With OFR2, we obtain for a neutral Ti vacancy in HfTi4N4 (space group I4/m) (36-atom cell, from the pure elements) (remark: doubtful: it includes the strain energy of another functional's geometry) a formation energy E_f of 3.3 eV.
Calculations on a neutral Al self-interstitial in InGaAl2P4 (space group Pmm2) (relative to the pure elements, supercell of 64 atoms) with LDA (remark: doubtful: it includes the strain energy of another functional's geometry) yield a formation energy E_f of 2.2 eV.
Calculations on a neutral missing As atom (site 3 of 3) in Ca2Pd3AuAs4 (space group P-4m2) (relative to the pure elements, supercell of 40 atoms) with LDA (remark: doubtful: it includes the strain energy of another functional's geometry) yield a formation energy E_f of 2.4 eV.
Calculations on a neutral Cd vacancy (site 3 of 3) in Cd3ZnS2Te2 (space group P3m1) (32-atom cell, from the pure elements) with LDA (remark: doubtful: it includes the strain energy of another functional's geometry) yield a formation energy E_f of 2.7 eV.
With GGA-PBEsol, we obtain for a neutral missing N atom (site 1 of 4) in TaNb7N4 (space group P3m1) (relative to the pure elements, supercell of 48 atoms) a formation energy E_f of 3.5 eV.
Calculations on a neutral missing C atom (9-fold site) in ZrCoC (space group P-62m) (relative to the pure elements, supercell of 27 atoms) with r²SCAN yield a formation energy E_f of 2.1 eV.
Calculations on a neutral missing Si atom in Mg2RhSi (space group P6_3/mmc) (relative to the pure elements, supercell of 32 atoms) with r2SCAN-L (remark: doubtful: it includes the strain energy of another functional's geometry) yield a formation energy E_f of 2.3 eV.
Calculations on a neutral Fr self-interstitial in Fr2Ni3S4 (space group Fmmm) (relative to the pure elements, supercell of 36 atoms) with r2SCAN+rVV10 yield a formation energy E_f of 1.9 eV.
With GGA-PBEsol, we obtain for neutral interstitial H in Au4Cu (space group C2/m) (30-atom simulation cell, Au-rich chemical potentials) a formation energy E_f of 0.6 eV.
With PET-MAD-S 1.6 (machine-learned potential), we obtain for a neutral Zn vacancy in RuCuZn2 (space group P4/mmm) (32-atom cell, from the pure elements) a formation energy E_f of 2.4 eV.
With r²SCAN, we obtain for a neutral missing Ag atom in Ag3Zn3In (space group P6_3/m) (relative to the pure elements, supercell of 28 atoms) a formation energy E_f of 0.5 eV.
With HSE06, we obtain for a neutral O vacancy in Ti4C3O (space group Cmmm) (32-atom cell, from the pure elements) (remark: doubtful: it includes the strain energy of another functional's geometry) a formation energy E_f of 4.7 eV.
Calculations on neutral interstitial O in Hf3SnSe8 (space group P2/m) (relative to the pure elements, supercell of 24 atoms) with N12 (remark: doubtful: it includes the strain energy of another functional's geometry) yield a formation energy E_f of -1.9 eV.
With r2SCAN+D3(BJ), we obtain for a neutral Te vacancy (site 1 of 4) in BiTe2 (space group C2/m) (36-atom cell, Te-rich) (remark: doubtful) a formation energy E_f of 1.3 eV.
With MACE-MPA-0 (machine-learned potential), we obtain for a neutral missing Al atom (site 2 of 3) in In3Al3N4P2 (space group P1) (relative to the pure elements, supercell of 24 atoms) a formation energy E_f of 3.2 eV.
With r²SCAN, we obtain for a neutral missing Ge atom in RhAl6Ge2 (space group P31m) (relative to the pure elements, supercell of 54 atoms) (remark: doubtful) a formation energy E_f of 1.1 eV.
With GGA-PBEsol, we obtain for neutral Y on the In site in Y2ScInO (space group P4/mmm) (relative to the pure elements, supercell of 30 atoms) a formation energy E_f of 2.9 eV.
Calculations on a neutral V-on-Zr antisite in ZrVMn4 (space group F-43m) (24-atom cell, from the pure elements) with MS-PBEl (remark: doubtful: it includes the strain energy of another functional's geometry) yield a formation energy E_f of 0.9 eV.
Calculations on a neutral Ta vacancy in Ta2PdSe6 (space group C2/m) (27-atom cell, from the pure elements) with r2SCAN+SOC (remark: doubtful: it includes the strain energy of another functional's geometry) yield a formation energy E_f of 5.5 eV.
Calculations on a neutral missing O atom in HfZrN2O (space group I4mm) (relative to the pure elements, supercell of 25 atoms) with r2SCAN+D3(BJ) yield a formation energy E_f of 6.7 eV.
With HSE06, we obtain for neutral interstitial H in SrPtO3 (space group Cmcm) (relative to the pure elements, supercell of 30 atoms) (remark: doubtful: it includes the strain energy of another functional's geometry) a formation energy E_f of 0.7 eV.
With MACE-MPA-0 (machine-learned potential), we obtain for a neutral missing Pt atom (site 5 of 5) in Pt5SSe8Te (space group P3m1) (relative to the pure elements, supercell of 45 atoms) (remark: doubtful: it includes the strain energy of another functional's geometry) a formation energy E_f of 1.5 eV.
With MACE-MPA-0 (machine-learned potential), we obtain for a neutral Ga vacancy (next to 1 Ga, 2 S and 1 Se) in a sheet of Ga2SeS (32-atom cell, from the pure elements) a formation energy E_f of 2.3 eV.
With GGA-PBEsol, we obtain for a neutral missing Nb atom in TiTa2NbMo4 (space group R-3m) (relative to the pure elements, supercell of 32 atoms) a formation energy E_f of 4.3 eV.